{"formula": "Sr2Fe2O5", "sg": "Ima2", "xc": "r²SCAN+U", "shortest Fe–O distance [Å]": 1.86, "shortest Sr–O distance [Å]": 2.47}